Computed values

Task: estimate the r²SCAN ΔSCF on r²SCAN+rVV10 geometries result for a surface O atom (bonded to H and Zr, and to C of the adsorbate; 0.8 Å above the adsorbate-free surface's top heavy atom) beside intact adsorbed MeCHO on hydroxylated monoclinic ZrO2(-111), with 4.5 bridging OH per nm² (coverage 0.75 per nm²) (remark: its lab check passed, but had no case like this; a bond of the surface opens).
Answer: binding energy E_b of the oxygen 1s level with respect to the vacuum level of the surface without adsorbates (calibrated to one measured line) 537.77 eV, O 1s core-level shift with respect to the substrate line 3.11 eV, O 1s initial-state shift vs. the substrate line 1.76 eV and core-hole screening contribution to the O 1s BE shift relative to the substrate signal 1.35 eV

Task: estimate the DD-RSH-CAM result for a Ba dopant on a Hf site (Ba_Hf) in monoclinic hafnium oxide (remark: a charge may not be stable).
Answer: (0/-) defect level above the top of the valence band 2.21 eV

Q: What does RPBE give for CuAl2 (copper dialuminide) (I4/mcm, tetragonal) (C16, [001](110) shear, all other σ_ij = 0) (remark: past the first instability in r2SCAN)?
A: The true shear stress at a shear strain of 24.5% is 6.63 GPa, the true shear stress at a shear strain of 25.4% is 6.64 GPa, the true shear stress at a shear strain of 26.2% is 6.66 GPa, the true shear stress at a shear strain of 28% is 6.81 GPa, the true shear stress at a shear strain of 31.5% is 7.21 GPa and the true shear stress at a shear strain of 33.8% is 7.29 GPa.

Q: What does PBEsol on rescaled r²SCAN geometries give for He at a vacancy trap on the Zr sublattice of ZrN (zirconium nitride) (Fm-3m, cubic) (He adjacent to 6 N, incl. Zr vacancy formation, μ_He from He(g), μ_Zr from pure Zr) (remark: not checked against measurements)?
A: The dissolution energy neglecting zero-point vibrations is 3.94 eV and the heat of solution with the ZPE correction calculated in r2SCAN is 4.03 eV.

Q: What does rev-vdW-DF2 give for the reaction Ir(CH2CHCH2)3* → Ir(CH2CHCH2)2* + CH2CHCH2* on Ir(111) precovered with 3.7 CH3C per nm² (1.61 nm² cell)?
A: The Ir-C bond length in the transition state (breaking bond) is 2.89 Å, the magnitude of the imaginary vibrational wavenumber at the saddle point, slab kept rigid is 187 cm⁻¹, the net Bader charge of the adsorbate at the transition state is 0.12 e and the zero-point vibrational energy correction to the forward reaction barrier is -0.06 eV.

Q: What does PBE0-D3(BJ) on r²SCAN+rVV10 geometries give for the reaction Si-N + HBr → Si-Br + H-N of one molecule with one Si-N bond in amorphous SiBCN with 8% H (modelled as Si28B24N54C8H10) (at one 1.78 Å bond picked for a low transition state, with the attacked Si bonded to 3 N and 1 C, and the leaving N to 3 Si at angles of 107° and 119° to the bond) (remark: the glass is a bond-switching model; this glass's gap and easiest reactions may be those of defects; the molecule splits at another bond first; the attacked bond doesn't fully break)?
A: The calculated product-state energy gap of the cell at the Gamma point is 4.52 eV.

Q: What does r²SCAN+rVV10 give for perovskite BaZrO3 with 1 Y for Zr and 1 Ta for Zr in 8 formula units (lowest arrangement found, stress-free, space group P4/m) (remark: not checked against measurements)?
A: The average Ba bond length is 2.943 Å, the shortest Ba bond length is 2.764 Å, the effective coordination number (ECoN) of Ba is 11.4, the max. Ba displacement from ideal site is 0.02 Å, the average Zr bond length is 2.102 Å and the shortest Zr bond length is 2.040 Å.

Q: What does rev-vdW-DF2 give for the band of the antisymmetric deformation of CH3 bonded to Si (6 modes per cell) at the reacting site before the step O-SiMe3* + Al2Me6 → O-Al2Me5* + SiMe4 (earlier: SiMe3(NMe2) binds at O-H and loses NMe2 as HNMe2) on alpha-cristobalite SiO2 (101) surface carrying 4.9 × 10¹⁴ single silanols/cm² (in-plane cell area of 1.6 nm²) (remark: such values missed their lab check in r2SCAN+rVV10)?
A: The intensity-weighted mean harmonic frequency is 1415 cm⁻¹.

Q: What does r²SCAN give for the Al-F pair (Al_Ti–F_O) in rutile titanium dioxide (P42/mnm, tetragonal) (q = 0)?
A: The average Bader charge of 3 O atoms 3.0 Å from the defect center is -1.17 e, the Q_O (Bader, single atom at r = 3.1 Å from the defect centre) is -1.18 e, the Q_Ti (Bader, single atom at r = 3.7 Å from the defect centre) is 2.35 e, the average Bader charge of 2 O atoms 3.7 Å from the defect center is -1.17 e, the Q_O (Bader, single atom at r = 4.2 Å from the defect centre) is -1.14 e and the Q_O (Bader, single atom at r = 4.7 Å from the defect centre) is -1.16 e.

Q: What does r²SCAN ΔSCF give for the O atom (of those within 4 Å) whose 1s level changes most at an O vacancy holding one H (charge -1; with two electrons trapped on metals) in amorphous InZnO_x (In/Zn = 1/2) (remark: not checked against measurements; a learned potential made the glass; without the cell's charged background, about 0.2 eV higher per unit of positive charge; most sites may ionize in a larger cell; some sites include a lasting rearrangement of the glass; most sites are probably less stable than at charge +1)?
A: The O 1s core-level shift (CLS) averaged over the 3 sites with 4 Zn as bonded neighbours and referenced to the mean O binding energy in the defect-free film is -0.11 eV.

Task: estimate the binary-encounter-Bethe (BEB) theory on Hartree-Fock orbitals with an ωB97M-V threshold result for gaseous LaCl2(OSiMe3) (name: dichloro(trimethylsiloxo)lanthanum) (remark: not checked against measurements).
Answer: total electron-impact ionization cross section Q_ion(12 eV) 0.563 Å², total electron-impact ionization cross section Q_ion(15 eV) 3.27 Å², total electron-impact ionization cross section Q_ion(20 eV) 9.09 Å², total electron-impact ionization cross section Q_ion(30 eV) 16.7 Å², total electron-impact ionization cross section Q_ion(50 eV) 23.0 Å² and total electron-impact ionization cross section Q_ion(70 eV) 24.3 Å²

Q: What does r²SCAN give for an O atom (neighbours Zn at 2.08 Å (which has 4 O), In at 2.08 Å (5 O), In at 2.15 Å (4 O), In at 2.25 Å (5 O); 3.57 Å from the defect) at an O vacancy holding one H (charge 0; as H on metal; the missing O was bonded to 1 In and 3 Zn; nearest metals Zn at 1.9 Å, Zn at 2.2 Å, Zn at 2.2 Å, In at 2.7 Å and Zn at 3.1 Å) in amorphous InZnO_x (In/Zn = 1/5) (remark: a learned potential made the glass; it may ionize in a larger cell; this form is never the stable one in HSE06)?
A: The l = 0 component of the spin population in the atom's PAW augmentation sphere is 0.006 electrons and the p contribution to the atom's net spin in its projector augmented-wave (PAW) sphere is 0.058 electrons.

Task: estimate the HSE06 result for Al–Gd co-doped polar o-phase Hf0.5Zr0.5O2 (Pca2_1) with Al on 3.12% and Gd on 3.12% of cation sites, compensated by vacancies on 1.56% of O sites (fully relaxed, single Hf15Zr15AlGdO63 SQS) (remark: not checked against measurements).
Answer: polycrystalline bulk modulus in the Hill approximation 197 GPa and Hill average of the shear modulus, μ_H 99 GPa

Task: estimate the ωB97M-V/SMD//B3LYP-D4 with 12 explicit outer waters result for aqueous [TiCl3(OH)2(H2O)]²⁻ (octahedral, doublet).
Answer: net IAO charge on the outer-sphere waters -0.51 e

Task: estimate the DD-PBE0 on HSE06 geometries result for the Sn-vacancy pair (Sn_Ge–V_Si) in zinc-blende Si0.5Ge0.5 (F-43m, cubic) (an ordered alloy, charge -1, spin 1/2, about Cs symmetry, nucleus: Ge with 3 Si at 2.40 to 2.46 Å and 1 Sn at 2.94 Å, 3.75 Å from the atom with the most spin) (remark: sensitive to the k-mesh).
Answer: Voronoi spin population of the atom -0.015 electrons

Task: estimate the r²SCAN ΔSCF on HSE06+D3(BJ) geometries result for an O atom (bonded to 3 Hf at 2.11 to 2.18 Å; 2.3 Å from the defect's centre; 6.3 Å into the amorphous HfO2 from the other interface) at an O vacancy (charge +2; 6.2 Å into the amorphous HfO2 from the interface) in a stack of 1L WS2 covered by amorphous HfO2 (remark: atoms' shifts narrowly missed their lab check; one small model of the interface; includes a wider rearrangement of the stack).
Answer: O 1s core-level shift (CLS) referenced to the same atom in the defect-free cell -0.37 eV

Task: estimate the r²SCAN+rVV10 result for a surface Ti atom (bonded to H and 8 Si; level with the adsorbate-free surface's top heavy atom) beside intact adsorbed SiH3Cl on bare TiSi2 (001) substrate (C54 phase) (adsorbed at a surface density of 0.64 × 10¹⁴ per cm²) (remark: the thin slab distorts; the surface is metastable, as it has a lower form; at best metastable, as a reacted form is lower).
Answer: length of the Ti–H bond 1.94 Å, shortest Ti-Si bond distance 2.59 Å and d_max(Ti–Si) 2.84 Å

Q: What does r²SCAN give for the Hf-vacancy pair (Hf_Y–V_O) in cubic yttrium oxide (Ia-3, cubic) (charge state +1, at the Y site coordinated by 6 O at 2.25–2.33 Å) (remark: the vacancy's electrons may be shared out unevenly)?
A: The Q_O (Bader, single atom at r = 4.6 Å from the defect centre) is -1.47 e.

Q: What does HSE06 give for interstitial C near the interface of nitrided SiO2 on the polar faces of 4H-SiC (0.6 Å into the amorphous SiO2 from interface 2, the C face, (000-1), of 4H-SiC against nitrided SiO2, bonded to 1 C + 1 O at charge +2, bonded to 1 C + 1 O + 1 Si at charge -2) (remark: one site in one model; shallow levels aren't counted; includes a wider rearrangement of the stack)?
A: The equilibrium charge state for E_F = E_VBM of 4H-SiC is 2 e and the stable defect charge in the n-type limit (E_F = E_CBM) of 4H-SiC is 0.00 e.

Task: estimate the PBEsol result for a single Nb adatom at a type-A step edge (square microfacet) of Os(0001).
Answer: E(step foot) − E(terrace) -1.489 eV

Task: estimate the r²SCAN result for InSb (F-43m) with Se on 6.25% of the Sb sites (9.0×10²⁰ cm⁻³) (periodic array of neutral dopants, at the undoped r2SCAN+rVV10 lattice, no spin-orbit coupling) (remark: the same calculation in HSE06 missed its lab check; the sampled k-points may miss some valleys).
Answer: increase in the optical gap ΔE_g,opt (undoped host, equal electron density in jellium) 1.145 eV, m*_opt (undoped host + jellium, same electron concentration) 0.204 m0 and unscreened ω_p of the jellium-compensated pristine host at equal electron concentration 2.47 eV

Q: What does r²SCAN give for a Zn atom (bonded to 4 O; 3.76 Å from the defect) at an O vacancy (charge +2; the missing O was bonded to 1 Ga and 2 Zn; nearest metals Zn at 1.9 Å, Ga at 2.4 Å, Zn at 2.4 Å, Ga at 2.7 Å and Zn at 2.8 Å) in amorphous GaZnO_x (Ga/Zn = 1/1) (remark: such values missed their lab check; a learned potential made the glass; the sign means little, as η is near 1)?
A: The QCC C_Q for Zn-67 is -20.4 MHz and the quadrupolar asymmetry parameter η_Q is 0.90.

Q: What does r²SCAN give for P occupying a lattice site of Ge with additional H near the interface between a film of GeO2 and its Ge(001) substrate (in the germanium, 3.6 Å away from interface 1) (remark: one site in one model; shallow levels aren't counted)?
A: The q for all E_F within the Ge band gap is 0.00 e.

Q: What does r²SCAN give for an O atom (bonded to 2 In and 1 Ga; 3.37 Å from the defect) at an O vacancy (charge 0; the missing O was bonded to 1 In, 2 Ga and 1 Zn; nearest metals In at 1.6 Å, Ga at 1.6 Å, Ga at 2.7 Å, Zn at 3.1 Å and Ga at 3.2 Å) in non-crystalline In–Ga–Zn oxide with [In]:[Ga]:[Zn] = 3:2:1 (remark: such values missed their lab check; a learned potential made the glass; the structure isn't a minimum in HSE06)?
A: The nuclear quadrupole coupling constant C_Q of ¹⁷O is 3.95 MHz and the quadrupolar asymmetry parameter η_Q is 0.58.

Q: What does transition-state theory on RPBE with r²SCAN+rVV10's prefactor give for a single C adatom on unpassivated W-terminated WC(0001) (remark: the same calculation in r2SCAN+rVV10 missed its lab check on barriers)?
A: The single-path hopping rate in the most favorable direction at 25 °C is 170 s⁻¹, the single-path hopping rate in the most favorable direction at 100 °C is 22000 s⁻¹, the single-path hopping rate in the most favorable direction at 250 °C is 5.7e+06 s⁻¹ and the single-path hopping rate in the most favorable direction at 400 °C is 1.2e+08 s⁻¹.

Q: What does harmonic transition-state theory on rev-vdW-DF2 give for Al(C2H5)3* → Al(C2H5)2* + C2H5* on the (111) face of Al3Sc, Al/Sc-terminated, with 5.2 I nm⁻² preadsorbed (in-plane cell area 1.16 nm²) (remark: this method missed its lab check on clean surfaces' barriers; the saddle has no imaginary mode on a rigid slab; any barrier to entering the layer is left out; may be too fast, as any rise to the separated fragments isn't counted)?
A: The log₁₀ of the reaction probability per gas-surface collision at 300 °C, without blocking by the layer is -4.2.

Q: What does ωB97X-D3(BJ) give for the reactant complex of the gas-phase ligand exchange Ru(CH2CHCH2)2(cod) + AlCl3 → Ru(CH2CHCH2)(cod)Cl + Al(CH2CHCH2)Cl2 (singlet; cod: 1,5-cyclooctadiene)?
A: The r(Ru–C) of the scissile bond is 2.14 Å, the bond order (Mayer) of the Ru–C bond broken on going from reactants to products is 1.64, the r(Al–Cl) of the scissile bond is 2.11 Å, the bond order (Mayer) of the Al–Cl bond broken on going from reactants to products is 1.13, the Ru-Cl bond distance (bond that forms during the reaction) is 4.86 Å and the Ru-Cl MBO (bond formed on reaction) is 0.00.

Q: What does G0W0@ωB97X-D3(BJ)//ωB97X-D3(BJ) give for gaseous SiF(OH)2 (name: fluorodihydroxosilicon) (remark: not checked against measurements)?
A: The ionization energy of occupied level 1, counted from the highest, degenerate levels grouped is 9.2 eV, the ionization energy of occupied level 2, counted from the highest, degenerate levels grouped is 13.0 eV, the ionization energy of occupied level 3, counted from the highest, degenerate levels grouped is 13.3 eV, the ionization energy of occupied level 4, counted from the highest, degenerate levels grouped is 14.3 eV, the ionization energy of occupied level 5, counted from the highest, degenerate levels grouped is 14.9 eV and the ionization energy of occupied level 6, counted from the highest, degenerate levels grouped is 15.9 eV.

Q: What does PBEsol give for Ba-alloyed rock-salt SrO containing 4 Ba in place of Sr per 16 formula units (P1, one SQS, σ_ij = 0, pseudocubic frame with a ≤ b ≤ c) (remark: the same calculation in PBEsol on the r2SCAN+rVV10 structure missed its lab check)?
A: The optical relative permittivity parallel to a is 3.99, the optical dielectric constant along the b axis is 3.99 and the optical dielectric constant along the c axis is 4.00.

Task: estimate the r²SCAN+rVV10 result for an antiparallel bilayer of CdI2-type ZnCl2 on PtS2 sliding from AbC AcB to AbC BaC stacking (sites lettered from the bottom, anions in capitals, strained to a common lattice) (remark: not checked against measurements; rough, as the fitted sliding curve is poor; the shear stress is rough).
Answer: interlayer shear strength τ_s out of AbC BaC stacking 290 MPa

Q: What does DD-PBE0 on r²SCAN+rVV10 geometries give for a perovskite superlattice with BaTiO3 and BaZrO3 layered parallel to the (111) plane (1 and 1 cation planes in turn, stress-free, space group Fm-3m) (remark: not checked against measurements)?
A: The calculated bandgap is 3.98 eV.

Q: What does LAK on r²SCAN geometries give for an In atom (bonded to 5 O; to 6 O without the defect; 2.54 Å from the defect) at an O vacancy holding one H (charge +1; as H on metal; the missing O was bonded to 1 In and 3 Ga; nearest metals Ga at 1.9 Å, Ga at 2.1 Å, Ga at 2.5 Å, In at 2.5 Å and Ga at 3.2 Å) in non-crystalline In–Ga–Zn oxide with [In]:[Ga]:[Zn] = 1:4:1 (remark: such values missed their lab check, which had only other elements; a learned potential made the glass)?
A: The QCC C_Q for In-115 is 213 MHz.